crystal  space group  method  shear modulus G [GPa]  elastic modulus [GPa]
Sr<sub>3</sub>Al<sub>2</sub>P<sub>4</sub>  C2/c, monoclinic  r2SCAN+rVV10  34  86
ThSi2-type YSi<sub>2</sub>  -  DFT-r2SCAN  20  56
AgHg<sub>2</sub>PO<sub>4</sub>  Pbam, orthorhombic  DFT-r2SCAN  26  69
CaMnNCl  Pmmn, orthorhombic  DFT-r2SCAN  32  76
CaZr2N3  C2/m  DFT-r2SCAN  154  369
ZnBe<sub>31</sub>O<sub>32</sub>  P-43m, cubic  DFT-r2SCAN  156  380
WRe<sub>8</sub>C  P3m1, trigonal  DFT-r2SCAN  183  473
CdAlSbSe  Pmn2<sub>1</sub>, orthorhombic  r2SCAN+rVV10  22  59
LaGaGeO<sub>5</sub>  Pbam, orthorhombic  DFT-r2SCAN  79  206
Pb<sub>25</sub>Mg<sub>7</sub>Se<sub>8</sub>S<sub>24</sub>  R3m, rhombohedral  r2SCAN+rVV10  30  76
Si2Te3  P-31m  r2SCAN+rVV10  15  39
Sn<sub>3</sub>Si<sub>2</sub>O(PO<sub>4</sub>)<sub>6</sub>  R-3, rhombohedral  DFT-r2SCAN  47  113
AgGe2SbTe4  R3m  r2SCAN+rVV10  17  45
CsIn<sub>3</sub>Sb<sub>2</sub>Te<sub>2</sub>  I-4m2, tetragonal  r2SCAN+rVV10  16  41
Tb<sub>2</sub>MgNi<sub>6</sub>Al<sub>9</sub>  P6/mmm, hexagonal  DFT-r2SCAN  80  198
In2GaAlSiTe4  P1  DFT-r2SCAN  20  50